Simulation summary

According to SOGGA, a tantalum-for-niobium substitution in Al4RuNbTi2 in No. 47 (1 in 4) has a density of states within about 0.4 eV of the Fermi level of 0.648 states/eV per atom.

At the r2SCAN+SOC level, Zn3CaGe2 in No. 12 shows a density of states within about 0.4 eV of the Fermi level of 0.203 states/eV per atom.